Calculated properties

ωB97M-V//ωB97X-D3(BJ) gives the MgCl⁺ + NCO⁻ channel in the electron-impact ion-pair dissociation of gas-phase MgCl(NCO) (remark: not checked against measurements) a thermochemical threshold at 0 K of 8.90 eV. r2SCAN-D4//ωB97X-D3(BJ) gives the gas-phase dissociative ionization e⁻ + InMe2I → InMe2 + I⁺ + 2 e⁻ (remark: not checked against measurements) a thermochemical threshold at 0 K of 13.53 eV. PBE0-D3(BJ)//ωB97X-D3(BJ) gives the gas-phase dissociative ionization e⁻ + MoCl2(PMe3)2 → MoCl2(PMe3)⁺ + PMe3 + 2 e⁻ (remark: not checked against measurements; a ground state's spin is unsure) a thermochemical threshold at 0 K of 8.35 eV. B2GP-PLYP-D3(BJ)//ωB97X-D3(BJ) gives the gas-phase dissociative electron attachment e⁻ + HfMe(NMe2) → HfMe⁻ + NMe2 (remark: not checked against measurements; the spin-orbit correction may lower a closed shell slightly too much) a thermochemical threshold at 0 K of 4.09 eV.